First-principles data

* NbVC (space group Pnma), (100) surface, 15.7 Å film: r²SCAN γ$_{surf}$ 3.30 J/m²
* Zr$_{5}$Ru$_{4}$Ni (space group P4/mmm, #123), (110)-oriented surface, 4.5 Å film: HSE12s (remark: doubtful: it includes the strain energy of another functional's geometry) γ$_{surf}$ 2.03 J/m²
* MgCdSeTe (space group Cc, #9), (010)-oriented surface, 13.2 Å film: HSE γ$_{surf}$ 0.31 J/m²
* Ti5V3C2N2 (space group Cm), (010) surface, 10.2 Å film: r2SCAN+rVV10 γ$_{surf}$ 2.70 J/m²
* Cu2ZnSnSeTe3 (space group Cm), (010) surface, 12.7 Å film: GGA-PBEsol γ$_{surf}$ 0.49 J/m²
* Mo$_{4}$Rh$_{5}$Zn (space group P4/mmm, #123), (110)-oriented surface, 3.9 Å film: PET-MAD-S 1.6 (machine-learned potential) γ$_{surf}$ 2.70 J/m²
* YScSb$_{2}$ (space group P$\bar{3}$m1, #164), (11$\bar{2}$0)-oriented surface, 12.6 Å film: r2SCAN+SOC (remark: doubtful: it includes the strain energy of another functional's geometry) γ$_{surf}$ 1.03 J/m²
* zinc-blende InP (space group F-43m), (110) surface, 10.4 Å film: mBEEF (remark: doubtful: it includes the strain energy of another functional's geometry) γ$_{surf}$ 0.67 J/m² [experiment: surface energy 0.86 J/m² ((110) face, fracture surface energy)]
* Cd$_{5}$S$_{4}$Se (space group I$\bar{4}$, #82), (100)-oriented surface, 18.6 Å film: HISS+SOC (remark: doubtful: it includes the strain energy of another functional's geometry) γ$_{surf}$ 0.82 J/m²
* CaCu$_{2}$GaGe (space group Imm2, #44), (100)-oriented surface, 12.0 Å film: HSE (remark: doubtful: it includes the strain energy of another functional's geometry) γ$_{surf}$ 1.00 J/m²
* HfZrCu$_{6}$ (space group R$\bar{3}$, #148), (11$\bar{2}$0)-oriented surface, 11.1 Å film: r²SCAN γ$_{surf}$ 1.86 J/m²
* MgPd$_{3}$Au$_{3}$ (space group P6$_{3}$/m, #176), (0001)-oriented surface, 9.3 Å film: GGA-PBEsol γ$_{surf}$ 1.21 J/m²
* BaSr$_{2}$CrF$_{8}$ (space group P$\bar{1}$, #2), (110)-oriented surface, 10.6 Å film: HSE γ$_{surf}$ 0.30 J/m²
* AgInZrTe3 (space group P21/m), (010) surface, 6.1 Å film: HSE (remark: doubtful: it includes the strain energy of another functional's geometry) γ$_{surf}$ 0.39 J/m²
* Cd$_{4}$ZnS$_{5}$ (space group Imm2, #44), (100)-oriented surface, 4.0 Å film: r²SCAN γ$_{surf}$ 0.39 J/m²
* Mo2Ru3Ni (space group P3m1), (11-20) surface, 4.1 Å film: PET-OMat-S (machine-learned potential) γ$_{surf}$ 2.53 J/m²